Simulation summary

When a Cr_Si center in N2 O1 Si2 (space group Cmc2₁) (charge +1, spin 1/2, about C1 symmetry, nucleus: Si with 1 O at 1.61 Å and 3 N at 1.71 to 1.76 Å, 3.07 Å from the atom with the most spin) is calculated with PBEsol on HSE06 geometries (remark: the isotropic part lacks core polarization), the Si-29 contact hyperfine constant is -14.1 MHz and the anisotropic part b of the silicon-29 hyperfine interaction (where A∥ = a + 2b) is -0.99 MHz.

We ran DD-PBE0 on HSE06 geometries on Cu on Hf's site in HfSiO4 (space group I41/amd) (charge +1, spin 2, about C1 symmetry, nucleus: Si with 4 O at 1.60 to 1.71 Å, 4.11 Å from the atom with the most spin) (remark: a lower, rearranged state exists; the isotropic part lacks core polarization) and found that its Si-29 contact hyperfine constant is 7.37 MHz and its anisotropic part b of the silicon-29 hyperfine interaction (where A∥ = a + 2b) is -0.36 MHz.

When a Caᵢ center in Si-I (charge 0, spin 1, about C3v symmetry, nucleus: Si with 4 Si at 2.35 to 2.36 Å, 5.97 Å from the atom with the most spin, mean of 6 alike) is calculated with r2SCAN on HSE06 geometries (remark: probably depends on the cell's size; the isotropic part lacks core polarization), the Si-29 contact hyperfine constant is -9.86 MHz and the anisotropic part b of the silicon-29 hyperfine interaction (where A∥ = a + 2b) is -0.24 MHz.

We ran HSE on the N_O–La_Zr pair in zircon-type ZrSiO₄ (charge +1, spin 1/2, about C1 symmetry, nucleus: Si with 3 O at 1.59 to 1.60 Å and 1 N at 1.81 Å, 1.81 Å from the atom with the most spin) (remark: a lower, rearranged state exists; the isotropic part lacks core polarization) and found that its Si-29 contact hyperfine constant is 7.22 MHz and its anisotropic part b of the silicon-29 hyperfine interaction (where A∥ = a + 2b) is -2.91 MHz.